Computed values

r2SCAN on r2SCAN+rVV10 geometries gives a surface O atom (bonded to 3 Hf; 3.3 Å below the adsorbate-free surface's top heavy atom; one of 3 alike) beside intact adsorbed ZrCp(NMe2)3 on fluorinated m-HfO2(-111) slab with 18.3 F atoms per nm² of surface (at a coverage of 0.76/nm²) (remark: the surface is metastable, as it has a lower form; partly dissociated, with a bond stretched by over 18%; a bond of the surface opens) a Bader atomic charge q(O) in the electronic ground state of -1.29 e, a final-state partial charge on O from Bader analysis, including the charge of the core hole of -0.78 e and a range (max − min) of O 1s shifts over like atoms in the initial-state approximation of 0.34 eV. r2SCAN on r2SCAN+rVV10 geometries predicts that a surface O atom (bonded to H and Zr, and to Si of the adsorbate; 0.9 Å above the adsorbate-free surface's top heavy atom) beside intact adsorbed Si(nPr)Cl3 on hydroxylated monoclinic ZrO2(-111), with 4.5 bridging OH per nm² (coverage 0.75 per nm²) (remark: partly dissociated, with a bond stretched by over 18%; at best metastable, as a reacted form is lower; a bond of the surface opens) has a Bader atomic charge q(O) in the electronic ground state of -1.42 e and a final-state partial charge on O from Bader analysis, including the charge of the core hole of -0.87 e. r2SCAN on r2SCAN+rVV10 geometries predicts that an O atom (in C6H18N3O3Zr; bonded to H and O; donating an H bond to O) of the adsorbed product of the step O-Zr(NMe2)3* + O3 → O-Zr(NMe2)2(NMeCH2-OOOH)* (earlier: Zr(NMe2)4 binds at O-H and loses NMe2 as HNMe2) on α-cristobalite SiO2(101) with 4.9 single silanols per nm² (coverage 0.61 per nm²) (remark: the product may have lower forms; less sure, as electrons probably drifted into a level that the hole pulls down) has a final-state partial charge on O from Bader analysis, including the charge of the core hole of -0.39 e and a Bader electron gain ΔN of the adsorbate in response to core ionization (overestimates the transferred charge) of 0.12.